Simulation summary

Within AM05, TiMo₃CN₃ in P3m1, #156 (sheared by +3.38% between the [11̄00] and [0001] axes) is found to have a mean density of states in a window of roughly ±0.2 eV centred on EF of 0.317 states/eV per atom.